amorphous HfO$_{2}$ with 6.7 OH groups/nm², surface Hf atom (bonded to 6 O, and to Cl of the adsorbate; 1.4 Å below the adsorbate-free surface's top heavy atom) beside intact adsorbed SiMeCl3, surface coverage 0.84 nm⁻²; PBEsol ΔSCF on r2SCAN+rVV10 geometries (remark: its lab check passed, but had no case like this; one small patch, and a learned potential made the glass; its calibration, in a metal, may not carry over; at best metastable, as a reacted form is lower; a bond of the surface opens; less sure for a transition metal in a compound); BE(Hf 4f7/2) relative to E$_{vac}$ of the surface prior to adsorption (single-line experimental calibration) 20.84 eV